Q: What does r²SCAN give for Lu substituting for Sc in ScCu5 (F-43m) (1 in 4)?
A: The ΔE<sub>sub</sub> is -0.10 eV.

Task: estimate the r²SCAN result for the (110) surface of Hf2VZn (P4/mmm) (6.9 Å film).
Answer: electronic density of states near the Fermi level (within about 0.2 eV) 0.789 states/eV per atom, near-E<sub>F</sub> spin polarization -29.81 % and maximum local spin moment 2.486 Bohr magnetons

Q: What does r²SCAN give for B substituting for Al in ScIn2Al2N5 (Imm2) (1 in 10)?
A: The lattice constant a is 3.303 Å, the unit-cell edge length b is 17.07 Å, the lattice constant c is 4.544 Å, the ⟨d<sub>NN</sub>⟩ (dopant site, 4-fold coordination) is 1.688 Å and the ΔV<sub>atom</sub>/V<sub>atom</sub> is -1.976 %.

Task: estimate the HSE06 result for v<sub>Sc</sub><sup>0</sup> (next to 2 Sc, 4 Si and 8 Zn) in Sc<sub>2</sub>SiZn<sub>3</sub> (Fmmm) (36-atom supercell, referenced to the pure elements) (remark: doubtful: it includes the strain energy of another functional's geometry).
Answer: formation energy 2.56 eV

Task: estimate the LDA result for v<sub>In</sub><sup>0</sup> (next to 4 Sb) in Al<sub>2</sub>AsIn<sub>3</sub>Sb<sub>4</sub> (C2) (30-atom supercell, referenced to the pure elements) (remark: doubtful: it includes the strain energy of another functional's geometry).
Answer: formation energy 2.87 eV

Q: What does r²SCAN give for the (010) surface of Al<sub>3</sub>CoTi<sub>4</sub> (Cm) (film thickness 6.0 Å) (remark: doubtful: the cells may differ in a second way, such as a distortion that only some of them made, so their differences needn't come from the stated change)?
A: The work function is 3.92 eV.

Task: estimate the PET-OMat-S (machine-learned potential) result for CdZn3Se3Te (P3m1).
Answer: atomic volume 26.6 Å^3/atom

Task: estimate the optB88-vdW result for AgCaScSrTe<sub>4</sub> (P2/m).
Answer: E<sub>form</sub> -1.28 eV per atom

Q: What does PBEsol+D3(BJ) give for the (11-20) surface of Mg2SeTe (P3m1) (13.2 Å film) (remark: doubtful: it includes the strain energy of another functional's geometry)?
A: The surface energy is 0.54 J/m2.

Q: What does GGA-PBEsol give for Zr6C2O (Pnnm)?
A: The atomic volume is 16.2 Å^3/atom.

Q: What does LAK give for CMo<sub>2</sub>N<sub>3</sub>Nb<sub>2</sub> (P3m1)?
A: The electronic density of states near the Fermi level (within about 0.4 eV) is 0.393 states/eV per atom.

Task: estimate the OFR2 result for Ga<sub>Cu</sub> in L12-ordered Au<sub>3</sub>Cu (25% Ga substitution).
Answer: electronic density of states near the Fermi level (within about 0.4 eV) 0.319 states/eV per atom

Q: What does GGA-PBEsol give for C<sub>N</sub> (next to 3 Al and 1 Mo) in AlMoN<sub>2</sub> (P3m1) (5.56% C substitution) (remark: doubtful: the cells may differ in a second way, such as a distortion that only some of them made, so their differences needn't come from the stated change)?
A: The electronic density of states near the Fermi level (within about 0.4 eV) is 0.372 states/eV per atom.

Task: estimate the r2SCAN+rVV10 result for v<sub>C</sub><sup>0</sup> in AlCTi<sub>2</sub> (R-3m) (28-atom supercell, referenced to the pure elements).
Answer: formation energy 3.42 eV

Task: estimate the HISS+SOC result for a sheet of BiSF (Pnma) (2 layers).
Answer: ionization potential (IP) 6.93 eV

Q: What does r²SCAN give for O<sub>4</sub>TiV (I4<sub>1</sub>md)?
A: The lattice constant a is 6.445 Å and the lattice constant c is 5.852 Å.